First-principles data

Calculations on LaTa2Ge2 in I4/mmm (+0.75% biaxial strain in the (100) plane) with PBEsol yield a density of states within about 0.2 eV of the Fermi energy of 0.336 states/eV per atom, a ΔE vs. the undeformed cell of 0.941 meV per atom and an average in-plane stress (tensile positive) of 0.950 GPa. Calculations on ZnGaAsS in R3m, no. 160 ((0001) biaxial strain, ε = -0.8%) with HSE06 yield an a-axis lattice constant of 3.909 Å, a unit-cell parameter c of 19.32 Å, a ρ of 4.715 g cm⁻³, a mean nearest-neighbour (NN) spacing of 2.376 Å, a minimum distance from As to its nearest neighbors of 2.405 Å and a maximum first-shell bond length around arsenic of 2.447 Å.